Calculated properties

ZrGeSi$_4$N$_8$ [Pm, monoclinic]; PET-MAD-S 1.6+D3(BJ) (machine-learned potential) (remark: doubtful: the cell and its end members may not have kept one structure); mixing energy relative to GeSi$_2$N$_4$ and ZrSi$_2$N$_4$ in the P21/m structure 45.72 meV atom⁻¹